Calculated properties

amorphous Al2O3 film surface with an areal OH density of 7.2/nm², GaCl3 adsorbed, surface cell area 1.11 nm²
functional: HSE06-D3(BJ)//r²SCAN+rVV10
remark: not checked against measurements; includes a surface proton's move; one patch of a glass that a learned potential made; the slab has a lower form
non-dissociative adsorption energy (negative if bound): -2.32 eV

H substituting for one Si atom at a depth of 1.4 Å in Si-terminated NiSi2(111), H sits at the side of the vacancy, whose formation is included
functional: rev-vdW-DF2
remark: this method missed its lab check on pure metals
substitution energy (H taken from gaseous ½ H2, Si returned to solid Si): 1.45 eV
segregation energy relative to the equivalent site 4.6 Å below the surface (negative if this site is favored): 0.40 eV

c-boron nitride, Sb substituting for B (SbB), [defect] = 1×10²⁰ cm⁻³, q = +2, ignoring scattering from mobile carriers
functional: HSE06 (partly with r²SCAN force constants) + T-matrix and Boltzmann transport
remark: the same calculation in r2SCAN missed its lab check on dopants that give free carriers; the defect's scattering is probably a little low; from a small supercell, whose images affect the defect strongly
phonon thermal conductivity at 300 K with defect-induced force-constant changes but no mass difference: 489 W/m-K

surface-hydroxylated m-ZrO2(-111) (4.5 OH_br/nm²), surface Zr atom (bonded to 6 O, and to Cl of the adsorbate; 1.6 Å below the adsorbate-free surface's top heavy atom) beside intact adsorbed SiMe3Cl, coverage = 0.75/nm2
functional: r²SCAN ΔSCF on r²SCAN+rVV10 geometries
remark: its lab check passed, but had no case like this; its calibration, in a metal, may not carry over; at best metastable, as a reacted form is lower; less sure for a transition metal in a compound
zirconium 3d5/2 ionisation energy referred to the adsorbate-free surface's vacuum level after calibration against a single measured line: 185.91 eV

low-density non-crystalline InGaZnO4 (mass density 5.53 g/cm³), 10 non-hydroxyl O atoms (those within 4 Å of the defect) at interstitial H (charge -1; as a hydroxyl; nearest metals Zn at 2.3 Å, In at 2.6 Å, Zn at 2.9 Å, In at 2.9 Å and Ga at 2.9 Å)
functional: r²SCAN
remark: not checked against measurements; a learned potential made the glass; metals trap two of the electrons, and in HSE06 such forms are almost never as stable as charge +1; without the cell's charged background, about 0.2 eV higher per unit of positive charge
initial-state ⟨EB(defect) − EB(no defect)⟩ for the O 1s level of the same atoms: -0.18 eV

Al–Ba pair (neutral atoms, isolated), lowest electronic state found, classical scattering, repulsive part of the potential, Al projectile on a stationary Ba target, lab-frame energy
functional: scalar-relativistic r²SCAN
remark: not checked against measurements
nuclear contribution to the stopping cross section at 120 eV: 151 eV Å²
nuclear contribution to the stopping cross section at 359 eV: 249 eV Å²
nuclear contribution to the stopping cross section at 1196 eV: 407 eV Å²
nuclear contribution to the stopping cross section at 3589 eV: 575 eV Å²

amorphous In-Ga-Zn oxide (In:Ga:Zn = 5:1:6), O atom (of a hydroxyl; neighbours Ga at 2.05 Å (which has 5 O), Zn at 2.12 Å (5 O), In at 2.22 Å (5 O); H at 0.984 Å; 0.98 Å from the defect) at interstitial H (charge +1; as a hydroxyl; nearest metals Zn at 2.6 Å, Ga at 2.7 Å, Zn at 2.8 Å, Zn at 2.8 Å and In at 2.9 Å)
functional: r²SCAN with half a core hole
remark: such values missed their lab check; a learned potential made the glass
O K-edge onset energy relative to that of the same atom in the defect-free cell: 2.72 eV
shift in the center of gravity of the O K-edge absorption relative to the same atom without the defect: 1.39 eV

amorphous In-Ga oxide (In:Ga = 3:1), In atom (bonded to 6 O; 3.93 Å from the defect) at interstitial H (charge +1; as a hydroxyl; nearest metals In at 2.6 Å, In at 2.7 Å, In at 2.8 Å, Ga at 2.9 Å and In at 3.5 Å)
functional: r²SCAN
remark: not checked against measurements; a learned potential made the glass; without the cell's charged background, about 0.2 eV higher per unit of positive charge; with the core hole its sign may differ
initial-state In 1s core-level binding energy shift relative to the In average in the defect-free film: 0.17 eV
In 1s binding energy shift in the initial-state approximation, relative to the same atom without the defect: 0.09 eV

SiO2 in the amorphous state, one Ar atom, most stable site in a single supercell, center 3.05 Å from the nearest unperturbed host atom, shortest guest–host distance d(Ar–O) = 3.10 Å, static
functional: r²SCAN+rVV10
remark: a learned potential made the glass
highest harmonic normal-mode frequency of the gas species with the glass network fixed: 110 cm⁻¹
rigid-host harmonic frequency ω of guest mode 2 (in descending order of frequency): 70 cm⁻¹
3rd highest harmonic frequency of the guest (host atoms fixed): 40 cm⁻¹

reaction Ru(CH3C(CH)CHC(CH2)CH3)(EtCp)* → Ru(EtCp)* + CH3C(CH)CHC(CH2)CH3* on Ru(10-15)
functional: r²SCAN+rVV10//rev-vdW-DF2
remark: the same calculation in rev-vdW-DF2 missed its lab check; no saddle, as the path falls straight to the products
top of the proposed energy profile, referenced to the adsorbed reactant: 1.10 eV

bare Cu(100) substrate, ordered monolayer of the amine C8H19N (R-NH2 → RNH2*, R = octyl), surface density 5.26 molecules per nm², 2 in each cell
functional: rev-vdW-DF2
remark: not checked against measurements
reaction energy per molecule relative to the uncoated surface and gas-phase molecules (negative = favorable): -1.21 eV
energy change per unit area on reaction of the gas with the uncoated surface (negative if energy is released): -6.3 eV/nm²
Φ_bare: 4.81 eV

gas-phase reaction Mo(N(CH3)2)4 → MoH(N(CH3)2)3 + CH3NCH2
functional: transition-state theory on CCSD(T)//PBE0-D3(BJ) with Lindemann falloff
remark: the same calculation in ωB97M-V missed its lab check on main-group rates; the saddle lies below the separated products; a ground state's spin is unsure; the products need a change of spin
log10 k (s⁻¹) at 300 °C in 100 Pa N2: 3.6

indium gallium oxide (amorphous, 1 In per 5 Ga), O atom (neighbours Ga at 1.88 Å (which has 4 O), Ga at 1.90 Å (4 O), Ga at 2.01 Å (4 O); 2.87 Å from the defect) at an O vacancy (charge +1; the missing O was bonded to 3 Ga; nearest metals Ga at 1.7 Å, Ga at 1.9 Å, Ga at 2.2 Å, Ga at 3.4 Å and Ga at 3.5 Å)
functional: LAK on r²SCAN geometries
remark: a learned potential made the glass; this form is never the stable one in HSE06
s-channel spin population in the atom's projector augmented-wave sphere: 0.010 electrons
spin-up minus spin-down p occupancy of the atom's PAW sphere: 0.076 electrons

interstitial oxygen in amorphous gallium zinc oxide (Ga:Zn = 1:5), at a site where it rests at charge 0 as a peroxide ion, with O bonded to Zn at 2.01 Å, Zn at 2.05 Å, Zn at 2.08 Å, and O bonded to Zn at 2.00 Å, Zn at 2.14 Å, Fermi level at the conduction band minimum, against ½O2
functional: DD-PBE0
remark: a learned potential made the glass; not checked against measurements, and a related check on crystals missed; one site in one model
E^f (q = 0): 0.66 eV

bare Pt(111) versus amorphous SiO2 with 4.1 OH per nm², initial uptake of MoCl5 after the inhibitor acetylacetone (enol) (100 Pa; a layer with a one-molecule gap in each cell wherever it stays), precursor at 10 Pa
functional: transition-state theory on r²SCAN+rVV10 (no better than guessing on published processes)
remark: this method missed its lab check on sticking probabilities; first steps on ideal surfaces, not a film's selectivity; one patch of a glass that a learned potential made; the slab has a lower form; this approach missed its lab check on selectivity; uptake on Pt(111) may be too high; uptake on SiO2 may be too low
lg of the substrate-to-substrate uptake rate ratio, Pt(111) divided by SiO2, T = 250 °C: 1.0
lg of the substrate-to-substrate uptake rate ratio, Pt(111) divided by SiO2, T = 400 °C: 1.8
lg of the substrate-to-substrate uptake rate ratio, Pt(111) divided by SiO2, T = 550 °C: 2.2

Al3Sc [Pm-3m], free-standing 1.02 nm thick (100) film, 5 atomic layers, both faces Al-terminated, with 6 O atoms/nm² adsorbed in an ordered layer on the top face
functional: r²SCAN
vertical distance of oxygen above the slab's uppermost atom: 1.05 angstrom
closest contact distance from adsorbed oxygen to any aluminum atom: 1.76 angstrom

layered hexagonal (held flat) Al0.67Sc0.33N with Y on 8.33% of the cation sites, clamped to the wurtzite phase's (0001) plane at 0% biaxial strain, one quasi-random Al28Sc16Y4N48 cell
functional: r²SCAN+rVV10
average effective coordination number of N: 3.6
average length of bonds to N: 1.939 angstrom

the gas-phase protolysis Ir(acac)(CO)2 + CH3OH → Ir(CH3O)(CO)2 + Hacac, Hacac: acetylacetone (enol), acac: acetylacetonate
functional: transition-state theory with Eckart tunneling on ωB97M-V//ωB97X-D3(BJ)
remark: this method missed its lab check on rates; in ωB97M-V at 300 °C it's limited by the products' separation, so only an upper bound
log10 k at 100 °C (high-pressure limit, k in cm³ molecule⁻¹ s⁻¹): -28.3
log10 k at 200 °C (high-pressure limit, k in cm³ molecule⁻¹ s⁻¹): -23.9
log10 k at 300 °C (high-pressure limit, k in cm³ molecule⁻¹ s⁻¹): -21.2
log10 k at 400 °C (high-pressure limit, k in cm³ molecule⁻¹ s⁻¹): -19.8

silicon carbide [P63mc, No. 186], 4H, uniaxial tensile stress along [2-1-10]
functional: r²SCAN
strain energy at 30% tensile strain: 782.2 meV atom⁻¹
strain energy at 32.5% tensile strain: 868.5 meV atom⁻¹
strain energy at 35% tensile strain: 952.7 meV atom⁻¹
strain energy at 37.5% tensile strain: 1034.3 meV atom⁻¹

β-gallium oxide, diffusion of Ga-site Sc via Ga vacancies, path: the lowest for long-range travel along one line, charge -3
functional: HSE06
remark: depends on the cell's size; a rival form or path lies close; not checked against measurements
activation volume for migration (positive when the barrier increases with pressure): 4.6 Å³
rate of change of the diffusion barrier with equibiaxial tensile strain in the (001) plane: 51 meV/%
slope of the hopping barrier versus tensile strain for uniaxial loading along [100]: 78 meV/%

β-Si3N4(0001) surface terminated with 6.0 OH nm⁻² and 6.0 NH nm⁻², reaction O-H* + SiMe3(NMe2) → O-SiMe3* + HNMe2 (SiMe3(NMe2) = (dimethylamino)trimethylsilane), surface cell area 1.50 nm²
functional: ωB97M-V//r²SCAN+rVV10 with a CCSD(T) cluster correction
remark: r2SCAN+rVV10 missed its lab check on barriers; a higher saddle may lie on the way; the saddle covers only part of the step; the slab has a lower form
TS energy relative to separated reactants: -0.43 eV

zincite (zinc oxide), interstitial Mn atom (Mn(i))
functional: DD-RSH-CAM
remark: a lower state may be missing; this method missed its lab check on levels
PL FWHM (300 K, electron capture, initial charge +3): 0.86 eV

clean Ge(001)-2×1, gain peak (mostly the symmetric Si-H stretch of SiH2 bonded to Ge and Si) in the infrared difference spectrum (after less before, reacting groups only, field normal to the surface, 20 cm-1 line width) of the step Si2H6(g) → Si2H5* + H* (at neighbouring atoms of two dimers in one row (bare Ge and bare Ge)), 2.6 nm² cell
functional: r²SCAN+rVV10
remark: the product may have lower forms
harmonic frequency ω: 2184 cm⁻¹

cubic gallium arsenide, interstitial N atom (N(i)), optimal growth conditions for doping, N at -1.03 eV on a chemical-potential scale where the pure element is 0
functional: r²SCAN with HSE06 band edges + a polaron self-interaction correction
remark: a lower state may be missing; not checked against measurements
formation energy at the VBM for charge state 0: 3.90 eV
midgap formation energy: 3.90 eV